First-principles data

- amorphous SiO2 with 4.1 OH per nm², band of the torsion of OH bonded to Si (the lower in wavenumber of 2 such; 2 modes per cell) at the reacting site after the step O-SiHCl2* + H2O → O-SiHCl(OH)* + HCl (earlier: SiHCl3 binds at O-H and loses Cl as HCl), 1.5 nm² cell: r2SCAN+rVV10 (remark: not checked against measurements; one small patch, and a learned potential made the glass; the product may have lower forms; less sure, as it couples to atoms that were held) integrated IR absorption intensity per cell, polarised along the surface normal 47 km/mol
- Si(001)-(2×1):H surface (termination intact outside the sites involved), band of the bend of SiH bonded to Cl and two Si (the lower in wavenumber of 2 such; one mode per cell) at the reacting site before the step Cl* + H* → HCl(g) (with both atoms from the first of two neighbouring top atoms that aren't dimerised (SiH-Cl and GeH-H); each site atom also has an outer H), simulation cell of 2.4 nm²: r2SCAN+rVV10 (remark: not checked against measurements; this method's intensities are noisy on Si and Ge, and weak ones by twofold or more) integrated IR absorption intensity per cell, polarised along the surface normal 0.0 km/mol